Relaxed structures from a DFT study of an SnS-type monolayer of GeS; at -2% strain along the zigzag axis with the other axis held

They can include metastable forms, forms that only their symmetry keeps from distorting, and reference structures, such as a clean host or a free molecule. Many lattices were held, and may come from another functional.

A free-standing sheet (2 Ge and 2 S atoms), relaxed in r2SCAN+rVV10:
4
Lattice="4.596 0 0 0 3.4642 0 0 0 17" pbc="T T F"
S 1.26 0 7.016
Ge 2.662 1.732 7.918
Ge 0.054 0 9.082
S 1.456 1.732 9.984

A free-standing sheet (2 Ge and 2 S atoms), relaxed in r2SCAN:
4
Lattice="4.6901 0 0 0 3.4646 0 0 0 17" pbc="T T F"
S 1.287 0 7.019
Ge 2.696 1.732 7.914
Ge 0.075 0 9.086
S 1.485 1.732 9.981

A free-standing sheet (2 Ge and 2 S atoms), relaxed in PBEsol:
4
Lattice="4.0314 0 0 0 3.6614 0 0 0 17" pbc="T T F"
S 1.095 0 6.982
Ge 2.401 1.831 7.886
Ge 4.013 0 9.114
S 1.287 1.831 10.018

A free-standing sheet (2 Ge and 2 S atoms), relaxed in LDA:
4
Lattice="3.9646 0 0 0 3.6406 0 0 0 17" pbc="T T F"
S 1.065 0 6.992
Ge 2.372 1.82 7.872
Ge 3.935 0 9.128
S 1.277 1.82 10.008
